Calculated properties

ordered In₀.₂₅Sc₀.₅Al₀.₂₅N (P-4m2), -0.75% uniaxial strain parallel to [100]
functional: PBE
lattice constant c: 9.557 Å
density: 4.304 g/cm³
mean distance to the nearest neighbour: 2.055 Å
shortest distance from Al to its first shell of neighbours: 1.962 Å
longest distance from Al to its first shell of neighbours: 1.969 Å
mean transverse strain: 0.268 %